According to HSE06, HfGeSe4 (Cmc21) has a theoretical band-gap energy of 1.2 eV.

At the r2SCAN level, Ba6Au5Bi (Immm, no. 71) shows a theoretical band-gap energy of 0.0 eV.

According to r²SCAN+U+rVV10, Cr(NH3)3Br3 (P-1) has a theoretical band-gap energy of 2.5 eV.

According to HSE06, CrSCl (Pmmn) has a theoretical band-gap energy of 1.9 eV.

According to r2SCAN, SrSc4Au5 (P4/mmm) has a theoretical band-gap energy of 0.0 eV.

At the r2SCAN level, NaPtPaS3 (Cmcm) shows a theoretical band-gap energy of 0.6 eV.

According to r2SCAN, Sc2Ni (Pnma) has a theoretical band-gap energy of 0.0 eV. As measured, Sc2Ni (fcc, Fd-3m) has a band gap of 0 eV (a metal, no gap).

At the HSE06 level, BaSO4 (P21/c) shows a theoretical band-gap energy of 7.9 eV.

According to HSE06, InTa4Se8 (F-43m, no. 216) has a theoretical band-gap energy of 0.0 eV.

At the HSE06 level, BaAlPaO5 (C2/c, no. 15) shows a theoretical band-gap energy of 5.3 eV.

At the HSE06 level, Zn4V2O9 (P21, no. 4) shows a theoretical band-gap energy of 4.0 eV.

According to HSE06, VFe4Ga (C2/m, no. 12) has a theoretical band-gap energy of 0.0 eV.

According to r²SCAN+U, LiHgPu2O8 (Cmmm, no. 65) has a theoretical band-gap energy of 0.3 eV.

At the HSE06 level, Cu2ZnIn2S5 (Cm, no. 8) shows a theoretical band-gap energy of 1.2 eV.

According to r2SCAN, Ca3PdN (Pmma, no. 51) has a theoretical band-gap energy of 0.0 eV.

At the HSE06 level, K2GeI2Cl2 (I4/mmm) shows a theoretical band-gap energy of 2.0 eV.

At the r2SCAN level, Fe2CuAl2 (R-3m, no. 166) shows a theoretical band-gap energy of 0.0 eV.

At the HSE06 level, YSe3 (C2, no. 5) shows a theoretical band-gap energy of 1.5 eV.

According to HSE06, KLiSnF6 (P-31c, no. 163) has a theoretical band-gap energy of 8.1 eV.

At the r2SCAN level, Cu3Al (R-3m, no. 166) shows a theoretical band-gap energy of 0.0 eV.

At the HSE06 level, C3H7N9O (P21/c, no. 14) shows a theoretical band-gap energy of 4.2 eV.

According to HSE06, Cs3Pb2PaS6 (C2/m) has a theoretical band-gap energy of 2.6 eV.

According to r2SCAN, MgPt6Sb (Fm-3m, no. 225) has a theoretical band-gap energy of 0.0 eV.

According to HSE06, Y4Ge3S12 (R3c, no. 161) has a theoretical band-gap energy of 3.0 eV.

According to r2SCAN, Ru2HfSi (P4/mmm) has a theoretical band-gap energy of 0.0 eV.

At the r2SCAN level, Sr2PtTiO6 (P21/c, no. 14) shows a theoretical band-gap energy of 1.4 eV.

At the HSE06 level, BaCu2S2 (Pnma, no. 62) shows a theoretical band-gap energy of 2.1 eV. In experiments on it, the band gap is 2.3 eV (α).

According to HSE06, CsNa2Pb2Br7 (I4/mmm) has a theoretical band-gap energy of 2.6 eV.

According to HSE06, thiospinel ZnCo2S4 has a theoretical band-gap energy of 1.7 eV.

According to r2SCAN, Fe4Ni15Al (P4/mmm) has a theoretical band-gap energy of 0.0 eV.

According to r2SCAN, Rb3BiSb2O6 (P-3m1, no. 164) has a theoretical band-gap energy of 1.9 eV.

According to HSE06, HgGe2I4 (R-3m, no. 166) has a theoretical band-gap energy of 2.4 eV.